When O$_{18}$Sr$_5$V$_6$ [C2/m] (double counting: following, bands: pbesol, kelvin: 600) is calculated with PBEsol+DMFT at 600 K, paramagnetic, the paramagnetic DMFT band gap is 0.0 eV, the DMFT mass enhancement is 1.41, the Sommerfeld parameter γ per f.u. in dynamical mean-field theory (DMFT) is 29.6 mJ/(mol K²), the largest long-lived local moment along one axis in paramagnetic DMFT is 0.25 μ_B and the maximum DMFT instantaneous local moment √⟨m_z²⟩ is 1.53 μ_B.